First-principles data

With HSE06, we obtain for intermetallic MgBi₂(100) (C2/m) (10.2 Å film) a density of electronic states g(E) within roughly 0.2 eV on either side of the Fermi level of 0.439 states/eV per atom. With HSE06, we obtain for HgZn3Se3Te (P3m1) a calculated largest energy gap near the Fermi level of 0.228 eV and a calculated highest occupied to lowest unoccupied eigenvalue gap of 0.228 eV. Calculations on intermetallic Rh₃Pt(100) (I4/mmm) (9.5 Å film) with vdW-DF-C09 (remark: doubtful: it includes the strain energy of another functional's geometry) yield a surface energy per unit area of 3.02 J/m^2. Calculations on Ce₂TeSeF₂ (P4mm) with SevenNet-0 (machine-learned potential) yield an energy of mixing ΔE_mix (reference states: CeTeF and CeSeF, both in space group P4/nmm) of 29.88 meV per atom. Calculations on intermetallic BaAgBi(112̄0) (P6̄m2) (4.9 Å film) with HSE06 yield a calculated direct band gap of 0.656 eV. With PBEsol, we obtain for a Ge atom occupying a Bi lattice site (Ge_Bi) in Cs₄Au₂AsBi (Amm2) (1 in 4) a ΔE_sub of 1.00 eV. Calculations on a Ge atom occupying an Au lattice site (Ge_Au) in A15 V₃Au (1 in 8) with HISS yield a density of electronic states g(E) within roughly 0.4 eV on either side of the Fermi level of 0.561 states/eV per atom. Calculations on an In atom occupying an Ir lattice site (In_Ir) in intermetallic W₆IrCo (Pm3̄) (1 in 4) with PBEsol yield a lattice parameter a of 4.936 Å, an average of the 12 shortest interatomic distances from the doping site of 2.792 Å and a per-atom volume change ΔV/V0 of 0.795 %. With LDA, we obtain for ordered Sn₀.₄Ge₀.₆Se₀.₈Te₀.₂(010) (Cm) (8.2 Å film) (remark: doubtful: it includes the strain energy of another functional's geometry) a surface energy per unit area of 0.43 J/m^2. Calculations on the (010) surface of Sr2Ni2Sn2N (C2/m) (6.2 Å film) with HSE06 (remark: doubtful: it includes the strain energy of another functional's geometry) yield a surface energy per unit area of 0.96 J/m^2. Calculations on intermetallic Ca₂HfIr₃(101̄0) (P6₃/mmc) (14.7 Å film) with PET-OMat-S (machine-learned potential) yield a surface energy per unit area of 1.22 J/m^2. Calculations on the (100) surface of Ta2VSi2 (P4/mbm) (12.9 Å film) with WC yield a vacuum work function of 4.44 eV. With r2SCAN+rVV10, we obtain for Cr₃CoTe₈ (chromium cobalt telluride) (C2/m) a lattice parameter a of 12.01 Å, a unit-cell edge length b of 7.628 Å, a unit-cell edge length c of 8.927 Å, a density of 6.778 g/cm3, an average nearest-neighbor distance of 2.621 Å and a conventional-cell β of 132.2 °. With PBEsol+DMFT, we obtain for FeCoSi (iron cobalt silicide) (Pnma) a largest lasting magnetic moment of any d shell in the paramagnetic regime of 0.810 μ_B and a maximum instantaneous local moment of a d shell of 1.861 μ_B. With HSE06, we obtain for a (112̄0)-cut slab of intermetallic SrAu₂Ga₂Sn (about 9 Å thick) a density of electronic states g(E) within roughly 0.2 eV on either side of the Fermi level of 0.366 states/eV per atom. Calculations on intermetallic Ag₄Al₃(010) (Cm) (7.4 Å film) with r2SCAN+D3(BJ) yield a density of electronic states g(E) within roughly 0.2 eV on either side of the Fermi level of 0.297 states/eV per atom. Calculations on a Cl atom occupying an O lattice site (Cl_O) in SrLa₂AlO (strontium lanthanum aluminum oxide) (P2/m) (1 in 6) with r²SCAN yield a lattice parameter a of 5.130 Å, a unit-cell edge length b of 5.146 Å, a unit-cell edge length c of 5.133 Å, an average of the 6 shortest interatomic distances from the doping site of 2.750 Å and a per-atom volume change ΔV/V0 of 3.962 %. Calculations on the (112̄0) face of SrMg₂F₆ (strontium magnesium fluoride) (P3̄1m) (7.9 Å film) with HSE06 yield a calculated bandgap energy of 8.11 eV. With PBEsol, we obtain for ordered BeMg₀.₅Zn₀.₅Ge₂N₄ (Pm) an electron band mass of 0.23 m_e. With r2SCAN+SOC, we obtain for intermetallic MgScPd₄Sn₂(112̄0) (R3̄m) (6.8 Å film) (remark: doubtful) a density of electronic states g(E) within roughly 0.2 eV on either side of the Fermi level of 0.479 states/eV per atom. With PBEsol+DMFT, we obtain for a neutral Ru vacancy (site 1 of 2) in Sr2Ru3O8 (C2/m) (26-atom cell) a largest lasting magnetic moment of any d shell in the paramagnetic regime of 2.454 μ_B and a maximum instantaneous local moment of a d shell of 2.744 μ_B. With r²SCAN, we obtain for the (110) surface of Cu2HgGeSe2Te2 (Fmm2) (11.9 Å film) a surface energy per unit area of 0.43 J/m^2. With PBEsol, we obtain for intermetallic Ag₃AuIn₈ (Ibam) an E_form of -0.09 eV/atom. With PBEsol, we obtain for intermetallic AuSn₂(001) (C2/c) (4.3 Å film) a vacuum work function of 4.20 eV.